Simulation summary

Compound	Case	Theory	Remark	Quadrupole coupling C_Q of ¹¹⁵In [MHz]
a-InGaZnO$_4$ (cooling rate 3 K/ps)	In atom (bonded to 5 O; to 6 O without the defect; 2.47 Å from the defect) at an O vacancy holding two H (charge +2; as one H on metal and a hydroxyl; the missing O was bonded to 2 In, 1 Ga and 1 Zn; nearest metals Ga at 1.9 Å, Zn at 2.1 Å, In at 2.3 Å, In at 2.5 Å and Zn at 3.3 Å)	HSE06 on r2SCAN geometries	such values missed their lab check, which had only other elements; a learned potential made the glass	-273
amorphous In$_2$O$_3$ (a-In$_2$O$_3$)	In atom (bonded to 6 O; 2.35 Å from the defect) at an O vacancy (charge +2; the missing O was bonded to 4 In; nearest metals In at 2.0 Å, In at 2.4 Å, In at 2.5 Å, In at 2.7 Å and In at 3.2 Å)	LAK on r2SCAN geometries	such values missed their lab check, which had only other elements; a learned potential made the glass; includes a lasting rearrangement of the glass	290